Compound  Space group  Method  Remark  Hole mass (harmonic mean over directions) [m_e]
RaP$_{2}$O$_{6}$  No. 162  DFT (LDA)  doubtful  2.861
NbAu$_{3}$Te$_{4}$  No. 215  SCAN  -  0.270
ordered Cs$_{0.5}$Na$_{0.5}$S  No. 44  DFT-r2SCAN  doubtful: two programs disagree under PBEsol  2.126
BiSeO  I4/mmm  DFT-r2SCAN  doubtful  0.627